[DFT (r2SCAN)] tetragonal rutile SnO₂, Al_Sn–Zn_Sn center (remark: the host may rearrange around Al_Sn–Zn_Sn(0); the host may rearrange around Al_Sn–Zn_Sn(-1)): (0/-1) CTL above the VBM = 0.22 eV